tetragonal In3N2Sb (No. 119); WC; density of states within about 0.2 eV of the Fermi level: 0.273 states/eV per atom
rhombohedral InB4As5 (No. 160); rev-vdW-DF2 (remark: doubtful); density of states within about 0.2 eV of the Fermi level: 0.242 states/eV per atom
cubic MoCo2 (No. 227), uniaxial strain ε = +0.75% along [001]; DFT-PBEsol; density of states within about 0.2 eV of the Fermi level: 1.651 states/eV per atom; spin polarisation near the Fermi level: -21.51 %; largest spin moment on one atom: 0.610 μB; energy relative to the unstrained cell: 0.637 meV/atom; uniaxial stress, positive in tension: 2.400 GPa
triclinic Sn3Se2S4 (No. 2); GLLB-SC; calculated band gap: 2.04 eV
rhombohedral Li2TaNbS6 (No. 148), uniaxial strain ε = -1% along [0001]; DFT-PBEsol; density of states within about 0.2 eV of the Fermi level: 0.059 states/eV per atom; energy relative to the unstrained cell: 0.612 meV/atom; uniaxial stress, positive in tension: -0.952 GPa
rhombohedral CdZn4S5 (No. 160); DFT-PBEsol; lattice constant a: 3.842 Å; lattice constant c: 47.58 Å; density: 4.377 g/cm³; mean distance to the nearest neighbour: 2.336 Å; shortest distance from Zn to its first shell of neighbours: 2.312 Å; longest distance from Zn to its first shell of neighbours: 2.344 Å
monoclinic AlW2Mo3 (No. 6), (100) plane strained biaxially by +2%; DFT-PBEsol; volume: 15.7 Å³ per atom
hexagonal RbVBr3 (No. 194); DFT-PBE; largest spin moment on one atom: 2.616 μB [measured: ordered moment = 1.53 μB (for V, neutron diffraction)]
Ga2SeS, two-dimensional crystal; DFT-PBE; hole mass (harmonic mean over directions): 2.904 m_e
hexagonal AgSn2AsBr2 (No. 187); DFT-PBEsol; density of states within about 0.2 eV of the Fermi level: 0.132 states/eV per atom
hexagonal CdIn2GeO6 (No. 187); DFT-PBEsol; volume: 13.1 Å³ per atom
cubic Hf3TiN4 (No. 221); DFT-PBE; lattice constant a: 4.492 Å; density: 11.71 g/cm³; mean distance to the nearest neighbour: 2.246 Å
tetragonal Co3Pt2Cu3 (No. 99); PET-OMat-S (machine-learned potential) (remark: without LO-TO splitting); top optical phonon: 244 cm⁻¹
monoclinic ZrPt3Se8 (No. 10), at 4 GPa; DFT-PBE; calculated band gap: 0.00 eV
MgZnPI, two-dimensional crystal, uniaxial strain of +3% in the sheet plane, transverse to the shortest primitive vector; PBE+D3(BJ) (remark: doubtful); electron affinity: 2.19 eV
rhombohedral BaAl2TiO6 (No. 155); DFT-PBEsol; lowest optical phonon at the zone centre (negative if imaginary): -322.3 cm⁻¹; mean electronic relative permittivity: 5.809; long-wavelength refractive index (mean over directions): 2.410